Calculated properties

crystal & space group & case & method & remark & ΔE_sub [eV] \\
\hline
rhombohedral KNbO3 & R3m & Ir substituting for Nb, 1 in 9 & PET-OMat-S (machine-learned potential) & - & 7.6 \\
InBNSb & P3m1 & Si dopant on a B site (Si_B), site fraction 1/9 & DFT-PBEsol & doubtful & 0.4 \\
AgCsBr2 & P2_1/m & S dopant on a Br site (S_Br) (4-fold site), site fraction 1/16 & BLYP & doubtful: it includes the strain energy of another functional's geometry & 1.7 \\
Ti4C3 & R-3m & P dopant on a C site (P_C) (6-fold site), site fraction 1/12 & MACE-MPA-0 (machine-learned potential) & - & -1.0 \\
FeCl3 (ferric chloride) & - & Hf dopant on a Fe site (Hf_Fe) in a sheet, site fraction 1/8 & MACE-MPA-0 (machine-learned potential) & - & -5.8 \\
CuRb3O2 & P2_1/c & Ba dopant on a Rb site (Ba_Rb) (site 2 of 3), site fraction 1/12 & MACE-MPA-0 (machine-learned potential) & - & -1.2 \\
Y2GaAlN4 & P2/m & Ti substituting for Ga, 1 in 4 & DFT-PBEsol & doubtful & -3.1 \\
defect chalcopyrite HgGa2Se4 & I-4 & S substituting for Se, 1 in 20 & DFT-r2SCAN & - & -0.1 \\